DFT results

Calculations on C on O's site next to Ga on Zr's site in monoclinic ZrO2 (space group P21/c) (charge +3, on the O site with 3 Zr at 2.05 to 2.16 Å) with r2SCAN yield a Bader charge of Zr (one atom 4.0 Å from the defect's centre) of 2.68 e, a Bader charge of Zr (one atom 4.1 Å from the defect's centre) of 2.67 e, a Bader charge of O (one atom 4.2 Å from the defect's centre) of -1.33 e and a Bader charge of O (one atom 5.2 Å from the defect's centre) of -1.33 e.